Within PBEsol, WNbC2 [P4/mmm] (in the TaNbC2 lattice) is found to have a C13 of 133.0 GPa, a C33 of 644.1 GPa, a C44 of 153.1 GPa, a ν_VRH of 0.248, a polycrystalline P-wave velocity of 6.953 km/s and a vt (polycrystal) of 4.023 km/s. AuCuSnBi [P3m1] (+1% biaxial strain in the (11-20) plane) was studied in PBE (remark: without LO-TO splitting), where its maximum zone-center phonon frequency (no LO-TO splitting) equals 169 cm-1. Within r2SCAN, LuAlO3 [Imma] is found to have a lattice parameter a of 5.167 Å, a b-axis lattice constant of 7.409 Å, a lattice parameter c of 5.190 Å, a density of 8.355 g/cc and a ⟨dNN⟩ of 1.946 Å. As measured, LuAlO3 (perovskite, Pnma) has a density of 8.34 g/cm³ (single crystal). Within PBE+D3(BJ), ZnPb3O4 [I4mm] is found to have a theoretical band-gap energy of 1.71 eV.